Calculated properties

Task: estimate the rSCAN result for Ta₆AlGe (space group Pm3̄) (remark: doubtful: it includes the strain energy of another functional's geometry).
Answer: E_f -0.17 eV per atom

Q: What does SevenNet-l3i5 (machine-learned potential) give for KLi₂F₃ (space group Immm)?
A: The bulk modulus K is 44 GPa.

Q: What does DFT (PBEsol) give for CrRu₂Pb (space group R3̄m)?
A: The computed bandgap energy is 0.00 eV.

Q: What does PET-OMAD-S+D3(BJ) (machine-learned potential) give for Na3TaSSe3 (space group R3m)?
A: The elastic stiffness c11 is 9.09 GPa, the elastic stiffness c12 is 5.45 GPa, the elastic stiffness c13 is 9.33 GPa, the elastic stiffness c33 is 14.75 GPa, the elastic stiffness c44 is 6.86 GPa and the highest Γ-point phonon frequency of the simulation cell is 420.1 cm⁻¹.

Task: estimate the HISS result for Mg₄Mn₄Si₃Ge (space group I4mm) (+1% uniaxial strain along [110]) (remark: not the ground state; doubtful).
Answer: E_strained − E_unstrained 0.555 meV per atom and longitudinal stress in uniaxial tension (+) or compression (−) 1.071 GPa

Task: estimate the PET-MAD-S 1.6 (machine-learned potential) result for CaLaIn₄ (space group Imm2) (-2% uniaxial strain along [100]).
Answer: lowest q = 0 optical phonon frequency ν_opt (minus sign if imaginary) 57.32 cm⁻¹

Q: What does r²SCAN+SOC give for Sr4Au2N (space group I4/mmm)?
A: The average DOS within approximately ±0.2 eV of the Fermi level is 0.475 states/eV per atom.

Q: What does r2SCAN meta-GGA give for Cu2MnSnTeSe3 (space group Cm)?
A: The mass density is 5.518 g/cm3, the average nearest-neighbour interatomic distance is 2.476 Å, the lattice parameter a is 8.306 Å, the lattice parameter b is 8.289 Å, the c lattice constant is 7.121 Å and the angle between the a and c axes of the conventional cell is 125.2 degrees.

Task: estimate the DFT (PBEsol) result for Cd₂Zn₂SSe₃ (space group Amm2).
Answer: bulk modulus K 60 GPa

Q: What does rVV10 give for TiSTe (space group P-6m2)?
A: The average DOS within approximately ±0.2 eV of the Fermi level is 0.809 states/eV per atom, the spin polarization near the Fermi level is 21.61 % and the highest spin moment of any atom is 0.141 μB.

Task: estimate the HISS+SOC result for ZrNbAl₆ (space group Cmmm).
Answer: computed bandgap energy 0.00 eV

Q: What does TM give for MoMn₂Pt (space group P4/mmm) (remark: doubtful: it relaxed to a cell whose proportions differ from the given one's by over 8%)?
A: The E_f is -0.13 eV per atom.

Q: What does DFT (PBEsol) give for Sr₂Pt₃Sn (space group R3̄m) (on the lattice of Sr2Rh3Sn)?
A: The ρ_ph(300 K) in the ab plane is 26.43 μΩ-cm, the 300 K lattice-scattering resistivity along c is 10.84 μΩ-cm, the λ_e-ph is 0.377 and the electron mean free path (EMFP) at room temperature is 7.683 nm.

Task: estimate the MVS result for GaAl₃N₃As (space group Cm) (at 2 GPa).
Answer: average DOS within approximately ±0.2 eV of the Fermi level 0.051 states/eV per atom

Q: What does DFT (PBEsol) give for Al2Ga2As3Sb (space group Amm2)?
A: The bulk modulus K is 65 GPa.

Task: estimate the r²SCAN+rVV10 result for Nb₂Ru (space group I4/mcm).
Answer: average volume per atom 17.1 Å³/atom

Task: estimate the SevenNet-0 (machine-learned potential) result for Sc3Mn2Pd (space group P4/mmm) (remark: doubtful: it relaxed to a cell whose proportions differ from the given one's by over 8%).
Answer: E_f -0.33 eV per atom

Task: estimate the MACE-MPA-0 (machine-learned potential) result for VCrNi₈ (space group P4/m).
Answer: aggregate shear-wave velocity V_S 3.297 km/s and Debye temperature from elastic constants 491.1 K

Q: What does DFT-LDA give for MgCaZn3O5 (space group Imm2)?
A: The average volume per atom is 12.3 Å³/atom.

Q: What does PET-OMat-S (machine-learned potential) give for Ti₂NbNi (space group Cmmm)?
A: The average volume per atom is 15.6 Å³/atom.

Q: What does DFT-LDA give for TiMo₂SnS₈ (space group P2/m) (remark: doubtful: it includes the strain energy of another functional's geometry)?
A: The E_f is -0.76 eV per atom.

Task: estimate the r²SCAN+rVV10 result for Ti3Ta2NbMn3Ru3 (space group Cmm2).
Answer: E_f -0.45 eV per atom

Task: estimate the r2SCAN meta-GGA result for MgGa₂Se₄ (space group I4̄2m).
Answer: E_f -0.92 eV per atom

Q: What does HSE06 hybrid DFT give for BaCaHgSb2 (space group Cmc21)?
A: The computed bandgap energy is 0.66 eV.